Simulation summary

r²SCAN+rVV10 gives LaSb₃ (space group C2/m) a permittivity at 633 nm (ε1) of 2.5 and a permittivity at 633 nm (ε2) of 24. DFT (r2SCAN) predicts that Sr₂YPt₄Sn₃ (space group P4̄m2) has a permittivity at 633 nm (ε1) of -1.9 and a permittivity at 633 nm (ε2) of 11. DFT (r2SCAN) gives Sc₄Rh₂CuAg (space group R3̄m) a permittivity at 633 nm (ε1) of -1.7 and a permittivity at 633 nm (ε2) of 9.4. DFT (r2SCAN) gives Y₃Ir₇Si₄ (space group C2/m) a permittivity at 633 nm (ε1) of 1.8 and a permittivity at 633 nm (ε2) of 21. DFT (r2SCAN) gives Au₇Sn (space group C2/m) a permittivity at 633 nm (ε1) of -16 and a permittivity at 633 nm (ε2) of 11. DFT (r2SCAN) gives SrIr₃Si₇ (space group R3̄c) a permittivity at 633 nm (ε1) of 16 and a permittivity at 633 nm (ε2) of 14. DFT (r2SCAN) predicts that Hf₂ZrAl₂ (space group P4/mbm) has a permittivity at 633 nm (ε1) of 2.3 and a permittivity at 633 nm (ε2) of 13. DFT (r2SCAN) predicts that TbPdGa (space group Pnma) has a permittivity at 633 nm (ε1) of -5.7 and a permittivity at 633 nm (ε2) of 13. r²SCAN+rVV10 gives MgZnBi (space group C2/m) a permittivity at 633 nm (ε1) of 12 and a permittivity at 633 nm (ε2) of 25. DFT (r2SCAN) gives Y₃Mg₃Rh₂Ga (space group P6̄2m) a permittivity at 633 nm (ε1) of -4.4 and a permittivity at 633 nm (ε2) of 21. r²SCAN+rVV10 predicts that InF (space group Pnma) has a permittivity at 633 nm (ε1) of 8.2 and a permittivity at 633 nm (ε2) of 5.2. DFT (r2SCAN) gives Sc2BiS (space group R-3m) a permittivity at 633 nm (ε1) of 5.2 and a permittivity at 633 nm (ε2) of 17.